First-principles data

According to PBEsol, neutral antisite copper on the iridium sublattice in Ba2IrCu in R3m (28 atoms per supercell, pure elements as reference) has an E_f of 0.27 eV.

According to r2SCAN, ScNi5Al4 in P4/mmm has a lattice parameter along the a axis of 2.890 angstrom and a unit-cell edge length c of 14.91 angstrom.

At the HSE06 level, magnesium substituting for titanium in NiAs-type titanium monoselenide (1 out of 18) (remark: doubtful: it includes the strain energy of another functional's geometry) shows a substitution energy of 0.91 eV.

At the r2SCAN level, a (110)-cut slab of Y4AgAl3 (roughly 10 Å in thickness, outermost Al sites occupied by Cd) shows a density of states within about 0.2 eV of the Fermi energy of 0.811 states/eV per atom.

According to mBEEF, a (110)-cut slab of TaNbSi (approximately 9 Å in thickness, {112}-oriented with respect to the parent tetragonal axes) has an electron work function of 3.97 eV.

According to HSE06, neutral antisite rhodium on the molybdenum sublattice (site 3 of 3) in Mo3Rh5 in Amm2 (supercell of 32 atoms) has a density of states within about 0.4 eV of the Fermi energy of 0.581 states/eV per atom.

At the HSE06 level, Ba2CaB2Se3S3 in P1 shows an E_form of -1.41 eV per atom.

At the SevenNet-0 (machine-learned potential) level, MgZn3S2Se2 in Pm shows a GH of 22.56 GPa, a Young's modulus (Voigt–Reuss–Hill average) of 59.95 GPa, a ν_VRH of 0.329, a longitudinal sound velocity vl (polycrystalline) of 4.673 km s⁻¹, an isotropic aggregate VS of 2.360 km s⁻¹ and a θD from the mean sound velocity of 278.3 K.

At the rVV10 level, Ta2BSe2 in R-3m shows an E_form of -0.72 eV per atom.

At the LDA level, iron substituting for germanium in GeS2 (germanium disulfide) in P4_2/nmc (1 out of 8) (remark: doubtful: the moment doesn't fit the electron count, so bands are partly filled on this k-mesh) shows a net spin magnetisation per cell of 3.039 Bohr magnetons and a largest atomic spin magnetic moment of 2.601 Bohr magnetons.

At the PBEsol level, hafnium substituting for niobium in NbRh4Al5 in P4/mmm (1 out of 4) shows a density of states within about 0.4 eV of the Fermi energy of 0.340 states/eV per atom.

At the HSE06 level, MgZn7SeTe7 in Pmm2 shows a θD from the mean sound velocity of 227.1 K.

At the r2SCAN level, the (1 0 0) facet of CrFeCo2 in I-4m2 (film 6.9 angstroms in thickness) (remark: doubtful) shows a net spin moment of 1.52 μB per atom.

According to r²SCAN+D3(BJ), a two-dimensional structure of PdSnSe3 in P2_1/m (thickness of 2 layers) (remark: doubtful: the k-mesh, or the interpolation on it, may be too coarse) has a density of states within about 0.2 eV of the Fermi energy of 0.379 states/eV per atom.

According to HISS, the (1 0 0) facet of AgIn4 in I4/m (film 3.4 angstroms in thickness) (remark: doubtful: it includes the strain energy of another functional's geometry) has a surface energy per unit area of 0.55 J m⁻².

According to PBEsol, a (100) film of Ca2Cu2Ga (about 8 Å thick, with Cd for the outermost Ca) has a density of states within about 0.2 eV of the Fermi energy of 0.545 states/eV per atom.